Simulation summary

Fe2AlVO6 (space group P1)
functional: r²SCAN+U
ρ: 4.82 g/cc
decomposition energy ΔEd (compound minus competing phases): 43 meV per atom

vanadyl phosphate (VO(PO4)) (space group Ama2)
functional: r2SCAN meta-GGA
formation energy per atom: -2.39 eV atom⁻¹
experiment: VO(PO4) (phase not stated): formation enthalpy = -1658.5 kJ/mol (298 K)

YMn2Si2C (space group P4/mmm)
functional: r2SCAN meta-GGA
magnetic moment: 0.00 Bohr magnetons per atom

Au2Si3Bi (space group C2/m)
functional: r2SCAN meta-GGA
magnetic moment: 0.00 Bohr magnetons per atom

ScZn2 (space group P63/mmc), (0001)-oriented surface
functional: r2SCAN meta-GGA
specific surface energy: 1.51 J/m²

Cu9Co8Se16 (space group I-42m)
functional: GGA-PBEsol
magnetic moment: 0.00 Bohr magnetons per atom

Co3In (space group Pm-3m)
functional: r2SCAN meta-GGA
mean atomic volume: 13.4 Å^3/atom

1T-hafnium diselenide (space group P-3m1)
functional: r²SCAN+rVV10
formation energy per atom: -1.54 eV atom⁻¹

CsFeMoO5 (space group P3121)
functional: r2SCAN meta-GGA
mean atomic volume: 21.2 Å^3/atom

NiSe (space group P4/nmm)
functional: r²SCAN+rVV10
largest site-resolved magnetic moment: 0.73 μB
magnetisation μ0M: 0.00 T
absolute DOS spin polarization at EF: 0.00 %
energy of the lowest non-ferromagnetic order relative to the ferromagnetic state: -19.2 meV per magnetic atom

SrZr3CS5 (space group P2/m)
functional: r2SCAN meta-GGA
magnetic moment: 0.00 Bohr magnetons per atom

Mn7ScS8 (space group Fm-3m)
functional: r2SCAN meta-GGA
ρ: 4.10 g/cc
decomposition energy ΔEd (compound minus competing phases): 70 meV per atom
cohesive energy: 4.33 eV atom⁻¹
electronic density of states at the Fermi level N(EF): 0.21 per eV per atom